DFT results

substitutional Ag on the Ta site in amorphous Ta50Si20N30, averaged over the different sites / PBEsol on r2SCAN geometries (remark: not checked against measurements; a learned potential made the glass; some hops differ from the host atom's; sites were chosen for an easy hop of the host's atom) / binding energy to a neighbouring Ta vacancy (positive if they attract) 0.46 eV
substitutional Na on the Ta site in amorphous Cu50Ta50, averaged over the different sites / r²SCAN (remark: not checked against measurements; a learned potential made the glass; some hops differ from the host atom's; only 1 site gave a value; sites were chosen for an easy hop of the host's atom) / binding energy to a neighbouring Ta vacancy (positive if they attract) 1.31 eV
substitutional Ru on the Ta site in amorphous Ta75Si25, averaged over the different sites / r²SCAN (remark: not checked against measurements; a learned potential made the glass; sites were chosen for an easy hop of the host's atom) / binding energy to a neighbouring Ta vacancy (positive if they attract) -0.02 eV / barrier to hop into a neighbouring Ta vacancy 1.22 eV / activation energy of the vacancy hop relative to Ta's own (barrier difference less binding) 0.76 eV
substitutional Si on the Ta site in amorphous Ta50Si20N30, averaged over the different sites / RPBE on r2SCAN geometries (remark: not checked against measurements; a learned potential made the glass; some hops differ from the host atom's; only 2 sites gave a value; sites were chosen for an easy hop of the host's atom) / binding energy to a neighbouring Ta vacancy (positive if they attract) 0.15 eV
substitutional Ag on the Ta site in amorphous Ta2N, averaged over the different sites / PBEsol on r2SCAN geometries (remark: not checked against measurements; a learned potential made the glass; only 1 site gave a value; sites were chosen for an easy hop of the host's atom) / binding energy to a neighbouring Ta vacancy (positive if they attract) 0.39 eV
substitutional Mg on the Ta site in amorphous Ru37Ta37N26, averaged over the different sites / PBEsol on r2SCAN geometries (remark: not checked against measurements; a learned potential made the glass; only 2 sites gave a value; sites were chosen for an easy hop of the host's atom) / binding energy to a neighbouring Ta vacancy (positive if they attract) -0.03 eV / barrier to hop into a neighbouring Ta vacancy 0.53 eV / activation energy of the vacancy hop relative to Ta's own (barrier difference less binding) -1.00 eV
substitutional Si on the Ta site in amorphous Ru37Ta37N26, averaged over the different sites / PBEsol on r2SCAN geometries (remark: not checked against measurements; a learned potential made the glass; some hops differ from the host atom's; only 2 sites gave a value; sites were chosen for an easy hop of the host's atom) / binding energy to a neighbouring Ta vacancy (positive if they attract) 0.56 eV / activation energy of the vacancy hop relative to Ta's own (barrier difference less binding) -1.41 eV
substitutional B on the Ta site in amorphous Ru50Ta50, averaged over the different sites / PBEsol on r2SCAN geometries (remark: not checked against measurements; a learned potential made the glass; some hops differ from the host atom's; only 1 site gave a value; sites were chosen for an easy hop of the host's atom) / binding energy to a neighbouring Ta vacancy (positive if they attract) 0.32 eV
substitutional W on the Ta site in amorphous Ta40W35Si25, averaged over the different sites / PBEsol on r2SCAN geometries (remark: not checked against measurements; a learned potential made the glass; only 2 sites gave a value; sites were chosen for an easy hop of the host's atom) / binding energy to a neighbouring Ta vacancy (positive if they attract) -0.21 eV / barrier to hop into a neighbouring Ta vacancy 1.02 eV / activation energy of the vacancy hop relative to Ta's own (barrier difference less binding) 0.36 eV
substitutional Ir on the Ta site in amorphous TaB2, averaged over the different sites / r²SCAN (remark: not checked against measurements; a learned potential made the glass; some hops differ from the host atom's; sites were chosen for an easy hop of the host's atom) / binding energy to a neighbouring Ta vacancy (positive if they attract) 0.06 eV / activation energy of the vacancy hop relative to Ta's own (barrier difference less binding) -1.12 eV
substitutional Mo on the Ta site in amorphous TaC, averaged over the different sites / r²SCAN (remark: not checked against measurements; a learned potential made the glass; sites were chosen for an easy hop of the host's atom) / binding energy to a neighbouring Ta vacancy (positive if they attract) -0.20 eV / barrier to hop into a neighbouring Ta vacancy 1.41 eV / activation energy of the vacancy hop relative to Ta's own (barrier difference less binding) 0.19 eV
substitutional Ru on the Ta site in amorphous Ta4N5, averaged over the different sites / r²SCAN (remark: not checked against measurements; a learned potential made the glass; sites were chosen for an easy hop of the host's atom) / binding energy to a neighbouring Ta vacancy (positive if they attract) -0.81 eV / barrier to hop into a neighbouring Ta vacancy 1.07 eV / activation energy of the vacancy hop relative to Ta's own (barrier difference less binding) 0.43 eV
substitutional Mg on the Ta site in amorphous Ta50Si20N30, averaged over the different sites / r²SCAN (remark: not checked against measurements; a learned potential made the glass; sites were chosen for an easy hop of the host's atom) / binding energy to a neighbouring Ta vacancy (positive if they attract) 0.41 eV / barrier to hop into a neighbouring Ta vacancy 0.41 eV / activation energy of the vacancy hop relative to Ta's own (barrier difference less binding) -1.71 eV
La on Ta's site in amorphous Ta2N, mean over sites / PBEsol on r2SCAN geometries (remark: not checked against measurements; a learned potential made the glass; only 1 site gave a value; sites were chosen for an easy hop of the host's atom) / binding energy to a neighbouring Ta vacancy (positive if they attract) 2.66 eV
Na on Ta's site in amorphous Ta75Si25, mean over sites / PBEsol on r2SCAN geometries (remark: not checked against measurements; a learned potential made the glass; only 1 site gave a value; sites were chosen for an easy hop of the host's atom) / binding energy to a neighbouring Ta vacancy (positive if they attract) 0.46 eV / barrier to hop into a neighbouring Ta vacancy 0.14 eV / activation energy of the vacancy hop relative to Ta's own (barrier difference less binding) -1.08 eV
substitutional Na on the Ta site in amorphous TaN, averaged over the different sites / PBEsol on r2SCAN geometries (remark: not checked against measurements; a learned potential made the glass; only 1 site gave a value; sites were chosen for an easy hop of the host's atom) / binding energy to a neighbouring Ta vacancy (positive if they attract) 0.10 eV / barrier to hop into a neighbouring Ta vacancy 0.15 eV / activation energy of the vacancy hop relative to Ta's own (barrier difference less binding) -1.23 eV